Simulation summary

Zr₂O [P-3m1] by r2SCAN+D3(BJ)-ATM → density of states within about 0.4 eV of the Fermi level 0.311 states/eV per atom
Ag₂Cr₃TaS₈ [P2/m] by BLYP (remark: not the ground state) → largest spin moment on one atom 2.800 μB
Y₈Ru [P-62m], neutral Ruᵢ defect, calculated in a cell of 27 atoms by DFT (PBEsol) → density of states within about 0.4 eV of the Fermi level 1.161 states/eV per atom
Mn₆Rh₅Pd [Cmmm] by r2SCAN meta-GGA → longitudinal speed of sound in a polycrystal 5.464 km/s, transverse speed of sound in a polycrystal 2.982 km/s, elastic Debye temperature 410.4 K